Simulation summary

* scheelite-type CrSrO$_4$, (001) slab, 6.1 Å thick film: r2SCAN valence band maximum below the vacuum level 7.28 eV
* Nb$_5$WMn$_4$ intermetallic (No. 123), (101) slab, 6.0 Å thick film: r2SCAN (remark: doubtful: the cells may be in different spin or electronic states, so their differences needn't come from the stated change) surface energy per unit area 3.29 J m-2
* BaRu4Sb12 (Im-3), Os substituting for Ru, 1 in 8: HSE06 (remark: doubtful: it includes the strain energy of another functional's geometry) substitution energy 0.85 eV
* nickel platinum fluoride (Ni$_2$PtF$_8$) (No. 12), (110) slab, 10.8 Å thick film: r2SCAN+rVV10 (remark: not the ground state) net spin moment 0.36 Bohr magnetons per atom
* calcium tin bismuth oxide (Ca$_2$SnBiO$_6$) (No. 146), neutral point defect Ca$_\text{i}$, calculated in a cell of 30 atoms: LDA (remark: doubtful: the average over energy may be far from the value at the Fermi level itself, and can even change the other way) density of states within about 0.4 eV of the Fermi energy 0.095 states/eV per atom
* RuAg$_2$Zn$_5$ intermetallic (No. 12), point defect Ga$_\text{Zn}$ (next to 4 Ru and 8 Zn), 1 out of 20: r2SCAN-L (remark: doubtful: it includes the strain energy of another functional's geometry) substitution energy 0.04 eV
* indium selenide (In$_2$Se) (No. 63), (001) slab, 6.0 Å thick film: r2SCAN surface energy per unit area 0.28 J m-2
* TlCdBr3 (Pnma), (001) surface, 7.6 Å film: HSE06 surface energy per unit area 0.07 J m-2
* Fe$_8$Sn intermetallic (No. 139), (101) slab, 12.9 Å thick film: PBEsol net spin moment 2.06 Bohr magnetons per atom
* TaBSe (No. 166), two-dimensional crystal, 1-layer: HSEsol density of states within about 0.2 eV of the Fermi energy 0.156 states/eV per atom
* Ti$_2$CoAl intermetallic (No. 160): r2SCAN (remark: doubtful; without LO-TO splitting) maximum zone-center phonon frequency (no LO-TO splitting) 308 cm^-1
* MgIn2SnO6 (R3), neutral Mg-on-In antisite (site 2 of 2), 40-atom cell, from the pure elements: LAK (remark: doubtful: it includes the strain energy of another functional's geometry) defect formation enthalpy ΔH$_f$ 0.35 eV
* ordered SrPb$_2$Te$_{1.5}$Se$_{1.5}$ (No. 12): LDA calculated band-gap energy 0.69 eV
* Pt$_9$InSn$_2$ intermetallic (No. 123), point defect Au$_\text{Pt}$ (site 3 of 4), 1 out of 36: r2SCAN density of states within about 0.4 eV of the Fermi energy 0.409 states/eV per atom
* Sc$_4$Ru$_3$Fe intermetallic (No. 139), (100) slab, 11.2 Å thick film: r2SCAN density of states within about 0.2 eV of the Fermi energy 0.610 states/eV per atom, maximum atom-resolved spin moment 3.151 μB
* Ir$_3$Rh$_2$ intermetallic (No. 139), (110) slab, 5.7 Å thick film: r2SCAN density of states within about 0.2 eV of the Fermi energy 1.341 states/eV per atom